Simulation summary

monoclinic Cr3Li4MnO16P4 (space group No. 6) was studied in r2SCAN+U, where its electron density of states mass equals 3.9 m_e, its effective density of conduction states at 300 K equals 1.9e+20 per cm³, its distance to the next conduction band of its spin equals 0.33 eV, its distance to the conduction bottom of the other spin equals 0.27 eV, its hole mass equals 3.4 m_e and its hole density of states mass equals 5.7 m_e.
orthorhombic BaK4P2S8 (space group No. 72) was studied in r2SCAN+rVV10, where its nearest neighbours (P–S) equals 2.03 Å, its nearest neighbours (K–S) equals 3.18 Å and its nearest neighbours (Ba–S) equals 3.19 Å.
Within r2SCAN, trigonal CaIn2Mg2Sr (space group No. 164) is found to have a field gradient Vzz (Sr) of -1.99 ×10²¹ V/m², a field gradient's asymmetry (Sr) of 0.00, a quadrupole coupling size (Sr) of 14.7 MHz, a highest NQR line (Sr) of 2.44 MHz, a field gradient Vzz (Ca) of 0.30 ×10²¹ V/m² and a field gradient's asymmetry (Ca) of 0.00.
Within r2SCAN, RhBiSb (space group P21/c) is found to have an interband ε2 (0.5 eV) of 16, an interband ε2 (0.75 eV) of 30, an interband ε2 (1 eV) of 30, an interband ε2 (1.25 eV) of 28, an interband ε2 (1.5 eV) of 24 and an interband ε2 (2 eV) of 26.